| formula | system | theory | result |
|---|---|---|---|
| gaseous N2O | name: nitrous oxide | ωB97X-D3(BJ) | least positive Hirshfeld charge on one N atom -0.08 e; most positive Hirshfeld charge on one N atom 0.22 e; Hirshfeld charge on the O atom -0.14 e |
| gaseous iPr-fmd⁺ | singlet, rearranged, cation of: the neutral radical of the N,N'-diisopropylformamidinato ligand | ωB97X-D3(BJ) | least positive Hirshfeld charge on one N atom -0.13 e; most positive Hirshfeld charge on one N atom 0.02 e |